Calculated properties

| Crystal | System | Method | Remark | Result |
|---|---|---|---|---|
| bare TiN(100) | reaction MoCl5 → MoCl4* + Cl* at a full inhibitor layer of 1-hexyne (bound by BuCCH → C6H9* + ½ H2; 5.6 per nm²), less one molecule per cell,, 1.78 nm² cell | optB88-vdW//r2SCAN+rVV10 | not checked against measurements; other bonds change too; the inhibitors move aside, over an unknown barrier | E(adsorbed products) − E(separated reactants) -3.73 eV |
| HI_ads + O_ads -> OH_ads + I_ads on Al₃Sc(111) (mixed Al/Sc-terminated) | - | RPBE//rev-vdW-DF2 | not checked against measurements | reaction energy at infinite separation of the adsorbed species -0.66 eV |
| dissociation of adsorbed CH₃NC(CH₂)O into adsorbed CH₃NC(CH)O and H on Ru(10-11) | - | RPBE//rev-vdW-DF2 | not checked against measurements | reaction energy at infinite separation of the adsorbed species -0.26 eV |
| the reaction CH2CNCH2* → CH2N* + CH2C* on Al/Rh-terminated RhAl(110) | - | r2SCAN+rVV10//rev-vdW-DF2 | not checked against measurements | reaction energy at infinite separation of the adsorbed species 0.05 eV |
| the reaction CCHCHCCHCHC* + O* → CCHCHCCHCC* + OH* on Rh(211) | - | r2SCAN+rVV10//rev-vdW-DF2 | not checked against measurements; the slab's lower magnetic state isn't used | reaction energy at infinite separation of the adsorbed species 0.39 eV |
| the reaction HCOO* → CO2* + H* on W(110) | - | optB88-vdW//rev-vdW-DF2 | not checked against measurements | reaction energy at infinite separation of the adsorbed species -0.11 eV |
| H-passivated Si(001)-(2×1) with nonrebonded SB step edges | reaction H* + H* → H2(g) (recombinative desorption) at two neighbouring atoms of a step's edge (Si-H and Si-H), 4.73 nm² cell | HSE06-D3(BJ)//r2SCAN+rVV10 | not checked against measurements; its electronic state is in doubt | reaction energy to the adsorbed products, before desorption 2.24 eV; energy cost of desorbing the gaseous product from the surface 0.08 eV |
| (010) surface of fluorinated β-Ga₂O₃, 11.6 F atoms/nm² | ligand transfer F* + GaCl3 → Cl* + GaFCl2, which hands Cl to a top Ga atom (originally bonded to 3 F and 2 O), 1.37 nm² cell | HSE06-D3(BJ)//r2SCAN+rVV10 | not checked against measurements; the ligand ends on another atom; the surface is metastable, as it has a lower form | overall reaction energy, separated reactants to separated products -0.02 eV; desorption energy of the gaseous reaction product 1.44 eV |
| monoclinic ZrO₂(-111), hydroxylated (4.5 bridging OH per nm²) | reaction O-H* + Hf(NMe2)4 → O-Hf(NMe2)3* + HNMe2 (Hf(NMe2)4 = tetrakis(dimethylamido)hafnium) at a full inhibitor layer of butanal (bound by butanal + H* → C4H9O*; 3.0 per nm²), 1.33 nm² cell | ωB97M-V//r2SCAN+rVV10 | not checked against measurements; the separated products may be too high | overall reaction energy, separated reactants to separated products -1.11 eV |
| surface step CH₃C(CH₂)CH₂* + O* → CH₃C(CH)CH₂* + OH* on the (321) face of molybdenum | - | RPBE//rev-vdW-DF2 | not checked against measurements | reaction energy at infinite separation of the adsorbed species 0.45 eV |
| a-Al₂O₃ slab with 7.2 surface OH per nm² | reaction Ru(tmm)(CO)3 → Ru(tmm)(CO)2* + CO (Ru(tmm)(CO)3 = tricarbonyl(trimethylenemethane)ruthenium), 1.11 nm² cell | rev-vdW-DF2//r2SCAN+rVV10 | not checked against measurements; one patch of a glass that a learned potential made; the slab has a lower form | E(adsorbed products) − E(separated reactants) 0.39 eV; overall reaction energy, separated reactants to separated products 0.69 eV; reaction energy for desorption of the gaseous product 0.29 eV |
| Ti(0001) with 3.4 F/nm² on the terrace | etch step *TiF2 + *F → TiF3(g) (the Ti is an adatom, and takes F from the terrace), 1.19 nm² cell | r2SCAN+rVV10 | not checked against measurements; r2SCAN+rVV10's magnetism here may be an artefact; the open-shell product is less sure | overall reaction energy to the desorbed products 4.21 eV; desorption energy of the gaseous reaction product 3.63 eV; desorption energy of the gaseous product from its lowest adsorbed form found 3.69 eV |
| dissociation of adsorbed SiH₃N(CH₃)₂ into adsorbed N(CH₃)₂ and SiH₃ on Si-terminated C49 TiSi₂(021) (lattice parameters a < c < b) | - | optB88-vdW//rev-vdW-DF2 | not checked against measurements; the surface itself rearranges | reaction energy at infinite separation of the adsorbed species -0.69 eV |
| phosphorus-doped oxide (PSG) with 1 P per 8 Si (Si₃₂P₄O₇₄ cell) | reaction P-O + H2O → P-OH + H-O of one molecule with one P-O bond, mean over 3 typical bonds | PBE0-D3(BJ) on r2SCAN+rVV10 geometries | the same calculation in r2SCAN+rVV10 missed its lab check on reaction energies; the glass is a bond-switching model | energy change on reaction, starting from the free gas and the gas-free glass (negative when favoured) 0.21 eV |
| cyclo[CH(CH₃)CH₂CH₂CH₂CH₂]* → cyclo[C(CH₃)CH₂CH₂CH₂CH₂]* + H* on Ir(111) | - | rev-vdW-DF2 | not checked against measurements | reaction energy at infinite separation of the adsorbed species 0.02 eV |
| the reaction Ir(PF3)2* → Ir(PF3)* + PF3* on Si-terminated IrSi(011) (axes b < a < c) | - | RPBE//rev-vdW-DF2 | this method puts whole depositions too far uphill | reaction energy at infinite separation of the adsorbed species 0.44 eV |